Calculated properties

With TPSS, we obtain for Li5Ni (space group #189) an E_form of 0.12 eV/atom.